First-principles data

1. Cd₂HfSnO₆ in No. 14: DFT (PBEsol) calculated band gap 1.96 eV
2. Sc₈Bi₃AsTe₄ in No. 166, neutral missing Bi atom (v_Bi), cell size N_atoms = 32: BEEF-vdW density of states within about 0.4 eV of the Fermi level 0.658 states/eV per atom
3. ordered YSc₀.₅In₀.₅N₂ in No. 25, (100) surface plane, film thickness 11.9 Å: DFT (PBEsol) calculated smallest direct gap 1.264 eV
4. Ni₂CuAl in No. 139, (100) surface plane, film thickness 7.4 Å: mBEEF density of states within about 0.2 eV of the Fermi level 0.506 states/eV per atom
5. RbBS₃ in No. 14: HISS calculated smallest direct gap 4.135 eV
6. MgVO₃ in No. 63, (110) surface plane, film thickness 18.6 Å: DFT-LDA largest spin moment on one atom 0.959 μB
7. CoPt₂Ni in No. 123, (110) surface plane, film thickness 5.7 Å: r2SCAN meta-GGA mean distance to the nearest neighbour 2.603 Å, distance between the film's outermost nuclei 3.786 Å, shortest distance between two atoms 2.573 Å
8. AgInTe2 in I-42d, Co substituting for Ag, 1 in 8: DFT (PBEsol) net spin moment of the cell 2.074 μB, largest spin moment on one atom 1.614 μB
9. Sc₆BiSe₃ in No. 11, (010) surface plane, film thickness 3.8 Å: DFT (PBEsol) surface energy 1.03 J/m²
10. Ba₂AuS₃ in No. 12, As-for-Au substitution (As_Au), 1-in-5 replacement: WC density of states within about 0.4 eV of the Fermi level 0.104 states/eV per atom
11. BeCu₂Cl₄ in No. 121: GFN1-xTB (tight binding) mean electron effective mass 0.39 electron masses
12. SrAuZn3 in I4mm: PET-OMat-S (machine-learned potential) bulk modulus 55 GPa
13. Ta₆C₅ in No. 12: SOGGA (remark: doubtful: it includes the strain energy of another functional's geometry) formation energy -0.70 eV per atom
14. TiV₂Mn in No. 71, (100) surface plane, film thickness 7.3 Å: BEEF-vdW net magnetic moment 0.41 μB per atom
15. V₂MnRu₃ in No. 123: DFT (PBEsol) (remark: not the ground state; without LO-TO splitting) highest zone-center phonon frequency 272 cm⁻¹
16. SrWGaO₅ in No. 15, Ta-for-W substitution (Ta_W), 1-in-4 replacement: HSE06 hybrid DFT density of states within about 0.4 eV of the Fermi level 0.172 states/eV per atom
17. Cd₂ZnS₂Te in No. 156, neutral Te antisite on the Cd site (Te_Cd) (site 1 of 4), cell size N_atoms = 36: HSE06 hybrid DFT calculated widest gap near the Fermi level 1.528 eV, calculated gap between filled and empty levels 1.528 eV
18. AuCuInSn3 in P3m1, neutral Au vacancy (next to 1 Au, 1 In and 6 Sn), 36-atom cell: DFT-LDA density of states within about 0.4 eV of the Fermi level 0.420 states/eV per atom
19. ordered Hf₀.₅Zr₀.₅SnS₄ in No. 119: DFT-LDA (remark: doubtful) mean electron effective mass 0.16 electron masses
20. DyCuSb₂ in No. 129: DFT (PBEsol) density of states within about 0.2 eV of the Fermi level 1.571 states/eV per atom, spin polarisation near the Fermi level -81.50 %, largest spin moment on one atom 4.667 μB
21. La₂Cu₂O₅ in No. 55, Ca-for-La substitution (Ca_La), 1-in-8 replacement: AM05 (remark: doubtful: it includes the strain energy of another functional's geometry) substitution energy 2.02 eV
22. RbNbI₆ in No. 148: DFT (PBEsol) (remark: doubtful) mean electron effective mass 1.09 electron masses
23. SrMg₅Te₆ in No. 12: WC calculated band gap 0.93 eV
24. Y2GeMoO8 in I-4, In substituting for Ge, 1 in 4: DD-RSH-CAM calculated widest gap near the Fermi level 3.368 eV, calculated gap between filled and empty levels 0.000 eV, net spin moment of the cell 1 μB, largest spin moment on one atom 0.182 μB